Computed values

According to r2SCAN+U, La2CoSnO6 (C2/m, No. 12) has an elastic tensor component C46 of -7.0 GPa.

According to DFT-r2SCAN, the 119Sn Mössbauer spectrum of Y2Ni2Sn3 (Cmcm) has a site-averaged isomer shift δ_IS (CaSnO3 or SnO2 reference) of 1.81 mm/s.